Computed values

Task: estimate the r2SCAN result for an O atom (bonded to 1 In and 2 Ga; 3.48 Å from the defect) at an O vacancy (charge 0; the missing O was bonded to 1 In and 2 Ga; nearest metals Ga at 1.6 Å, In at 2.2 Å, Ga at 3.1 Å, Ga at 3.7 Å and In at 3.8 Å) in amorphous indium gallium oxide with an atomic In:Ga ratio of 1:1 (remark: not checked against measurements; a learned potential made the glass; with the core hole its sign may differ).
Answer: initial-state O 1s binding-energy shift (relative to its element's mean in the defect-free film) -0.29 eV and initial-state O 1s binding-energy shift (relative to the same atom without the defect) 0.06 eV

Task: estimate the ωB97M-V//r2SCAN+rVV10 result for the reaction O-H* + Hf(MeCp)2Me2 → O-Hf(MeCp)2Me* + CH4 (Hf(MeCp)2Me2 = dimethylbis(methylcyclopentadienyl)hafnium) on amorphous WO3, OH coverage 4.1 nm⁻² (native WOx model) (1.46 nm² supercell) (remark: not checked against measurements; one patch of a glass that a learned potential made).
Answer: reaction energy (from the separated reactants to the adsorbed products) -3.01 eV, reaction energy (from the separated reactants to the separated products) -2.83 eV and desorption energy of the gaseous product 0.18 eV

Task: estimate the r2SCAN on r2SCAN+rVV10 geometries result for an N atom (bonded to 2 C and Hf) of intact adsorbed HfCp(NMe2)3 on pristine C54 TiSi2(001) (at a coverage of 0.64/nm²) (remark: the thin slab distorts; the surface is metastable, as it has a lower form; partly dissociated, with a bond stretched by over 18%).
Answer: Bader charge of N (ground state) -1.26 e

Q: What does HSE06 on r2SCAN geometries give for an O atom (bonded to 2 In and 1 Ga at 1.86 to 2.27 Å) in amorphous 2:2:1 indium-gallium-zinc oxide (sample 6, generated by quenching, no defect introduced) (remark: such values missed their lab check; a learned potential made the glass)?
A: The quadrupole coupling C_Q of ¹⁷O is 5.29 MHz.

Task: estimate the HSE06-D3(BJ)//r2SCAN+rVV10 result for the reaction OH* + BuCCH → C6H9* + H2O (BuCCH = 1-hexyne) on amorphous HfO2 with 6.7 OH per nm² (1.19 nm² cell) (remark: r2SCAN+rVV10 missed its lab check on barriers; one patch of a glass that a learned potential made).
Answer: activation barrier (from the adsorbed state) 1.08 eV and transition-state energy (relative to the separated reactants) -0.06 eV

Q: What does HSE06 ΔSCF on r2SCAN+rVV10 geometries give for an N atom (in C8H18MoN2; bonded to C and Mo; one of 2 alike) of the adsorbed product of the step O-H* + O-Mo(NtBu)2(NMe2)* → (O)2Mo(NtBu)2* + HNMe2 (earlier: Mo(NtBu)2(NMe2)2 binds at O-H and loses NMe2 as HNMe2) on amorphous SiO2 with 4.1 OH groups/nm² (at a coverage of 0.69/nm²) (remark: not checked against measurements; one small patch, and a learned potential made the glass; the surface is metastable, as it has a lower form; the product may have lower forms)?
A: The core-level N 1s binding-energy shift (relative to N bonded to C and Mo in gaseous Mo(NtBu)2(NMe2)2) is 1.14 eV.

Q: What does CCSD(T)//PBE0-D3(BJ) give for the gas-phase reaction SnCl3I → SnCl3 + I?
A: The bond dissociation enthalpy at 298 K is 239.0 kJ/mol.

Q: What does ωB97M-V without VV10//ωB97X-D3(BJ) give for gaseous BMe2(NEtMe) (name: (ethylmethylamino)dimethylborane)?
A: The dipole moment is 1.30 D.

Q: What does rev-vdW-DF2 on r2SCAN+rVV10 geometries give for one Ir atom on free-standing monolayer 1H-WS2 with two neighbouring S vacancies in the upper face (remark: the same calculation in r2SCAN+rVV10 missed its lab check)?
A: The binding energy (at its deepest site, against the free atom, positive if bound) is 5.98 eV and the energy relative to an adatom on the pristine sheet (at its deepest site) is -2.90 eV.

Task: estimate the RPBE result for Al solute at the fcc Ir Σ3 (111)[1-10] STGB (coherent twin) (solute coverage of 1.3 nm⁻²) (remark: the same calculation in r2SCAN missed its lab check).
Answer: segregation energy from its most stable site in bulk Ir (negative if bound) (most stable site) -0.14 eV

Q: What does ωB97X-D3(BJ) give for the gas-phase abstraction Cu(iPr-amd) + H → Cu(CH3CH(CH2)NC(CH3)NCH(CH3)CH3) + H2 (iPr-amd: N,N'-diisopropylacetamidinate)?
A: The Hirshfeld charge on the Cu in the first product is 0.43 e, the H-H distance (new bond in the second product) is 0.76 Å and the H-H Mayer bond order (new bond in the second product) is 1.00.

Q: What does r2SCAN-D4//ωB97X-D3(BJ) give for gas-phase SiClI2 fragmenting into SiI2 and atomic chlorine (remark: not checked against measurements)?
A: The bond dissociation energy at 0 K is 3.19 eV.